DFT results

cubic CoSi(100)/tetragonal AgTaF6(001) interface
functional: r2SCAN+rVV10 with HSE06 band edges
remark: this method failed a lab check: a barrier's change between two metals on one substrate
Schottky barrier to the conduction band: 2.00 eV
Schottky barrier to the valence band: 3.19 eV

Pnma Ni2Si(001) on P-6m2 GaSe(0001)
functional: r2SCAN+rVV10 with HSE06 band edges
remark: this method failed a lab check: a barrier's change between two metals on one substrate
Schottky barrier to the conduction band: 0.57 eV
Schottky barrier to the valence band: 1.21 eV

crystalline TiWN2 gate on amorphous HfO2, with 4.5 interfacial O atoms per nm²
functional: r²SCAN
remark: a learned potential made the glass
separated-electrode WF: 5.990 eV

P6/mmm TaB2(10-11) on P63/mmc Ti2AlN(0001)
functional: r2SCAN+rVV10
work of separation per unit area: 5.02 J/m²
d_min (film–substrate): 2.26 angstrom
CPD: -0.38 eV

film of AlB2-type YSi2(10-10) on SiC(110) [F-43m]
functional: r2SCAN+rVV10
d_min (film–substrate): 1.84 angstrom
interface dipole: -0.47 eV

RuZn3 on GaN(0001)
functional: r²SCAN
interfacial energy γ: 1.19 J/m²

film of Rh(111) on BaO(001) (rock salt structure)
functional: r2SCAN+rVV10
separation between the metal and substrate slabs: 2.37 angstrom

tetragonal CuAlSe2(110) on top of tetragonal ZnSnP2(110)
functional: r2SCAN+rVV10
remark: not checked against measurements
band offset VBM(film) − VBM(substrate): 0.06 eV
band offset CBM(film) − CBM(substrate): 0.29 eV

film of fcc Pd(100) on orthorhombic AlInN2(010) [wurtzite (10-10)]
functional: r2SCAN+rVV10
d_min (film–substrate): 2.06 angstrom
interface dipole: 0.48 eV

film of cubic SrPd2(100) on cubic BaO(100)
functional: r2SCAN+rVV10
d_min (film–substrate): 2.16 angstrom
interface dipole: 1.83 eV

film of rock-salt TbTe(100) on M-LiTa3O8(010)
functional: r2SCAN+rVV10
remark: this method failed a lab check: work of separation
work of separation per unit area: 1.31 J/m²

orthorhombic Mg2SiO4(101) on top of tetragonal Pb2ZrTiO6(110) [perovskite (100)]
functional: r2SCAN+rVV10 with HSE06 band edges
band offset VBM(film) − VBM(substrate): -1.41 eV

P-4m2 CdZnTe2(001) [zincblende (100)] on Pa-3 RuSe2(100)
functional: r2SCAN+rVV10
work of separation per unit area: 0.97 J/m²
d_min (film–substrate): 2.48 angstrom
interface dipole: -0.51 eV

NiSi/BP(001) interface
functional: r2SCAN with HSE06 band edges
remark: this method failed a lab check: a barrier's change between two contacts on one III–V crystal; this method failed a lab check: a barrier's change between two nitrides or other such compounds on Si or Ge
Schottky barrier to the conduction band: 1.36 eV
Schottky barrier to the valence band: 0.58 eV

Pnma Ni2Si(100) on Cmce Ta3I7(001)
functional: r2SCAN+rVV10
d_min (film–substrate): 2.45 angstrom
interface dipole: -0.28 eV

N in place of As at the interface of In0.5Al0.5As on In0.5Ga0.5As(001), 1.44×10¹⁴ per cm²
functional: r²SCAN
energy at the As site in bulk In0.5Ga0.5As relative to the main interface site: 0.67 eV
relative energy ΔE (substituting for As in In0.5Ga0.5As atomic layer 7, main interface site = 0): 0.67 eV
energy to move the dopant from the main interface site to the As site in the third atomic layer of In0.5Ga0.5As: 0.68 eV
ΔE vs. main interface site (As site, In0.5Ga0.5As atomic layer 1): 0.34 eV
relative energy (As site in the 2nd atomic layer of In0.5Al0.5As vs. main interface site): 0.00 eV
energy at the As site in bulk In0.5Al0.5As relative to the main interface site: 0.02 eV

NiZn/AlGaN2(10-10) interface
functional: r2SCAN with HSE06 band edges
remark: this method failed its lab check
Schottky barrier to the conduction band: 2.04 eV
Schottky barrier to the valence band: 2.14 eV

C in place of Si at the interface of C54-TiSi2(311) on Si(111), 0.43×10¹⁴ per cm²
functional: r²SCAN
remark: another sort of site lies lower; an idealized interface; this method failed its lab check
ΔSBH for electrons (doped − undoped): 0.01 eV

Bi in place of Ge or Si at the interface of Ge on Si(111), 1.95×10¹⁴ per cm²
functional: r²SCAN
energy on the substitutional site in the interior of Si relative to the main interface site: -0.01 eV
relative energy ΔE (Si site, Si atomic layer 6, main interface site = 0): 0.00 eV
energy at the substitutional site in the third Si atomic layer relative to the main interface site: 0.02 eV
dopant energy on the Si lattice site in the second Si atomic layer from the interface, relative to the primary interface site: 0.06 eV
E(Si site, 1st atomic layer of Si) − E(main interface site): 0.00 eV
dopant energy on the Ge lattice site in the second Ge atomic layer from the interface, relative to the primary interface site: 0.12 eV

Immm Na2PtO2(001) on Pn-3m Ag2O(100)
functional: r2SCAN+rVV10 with HSE06 band edges
band offset VBM(film) − VBM(substrate): 0.09 eV
band offset CBM(film) − CBM(substrate): 2.25 eV

crystalline Ta3ZrN4 on amorphous HfO2
functional: r²SCAN
remark: a learned potential made the glass; this method failed its lab check
effective work function (EWF): 4.550 eV

orthorhombic Fe3Al2Si4(010)/cubic CsPbF3(100) interface
functional: r2SCAN+rVV10 with HSE06 band edges
remark: this method failed a lab check: a barrier's change between two metals on one substrate
Schottky barrier to the valence band: 0.65 eV

TiNi/AlGaN2(10-10) interface
functional: r²SCAN
interfacial energy γ: -0.42 J/m²

film of tetragonal TaO2(110) on cubic LaRh2(111)
functional: r2SCAN+rVV10
work of separation per unit area: 2.29 J/m²
d_min (film–substrate): 2.18 angstrom
CPD: 0.97 eV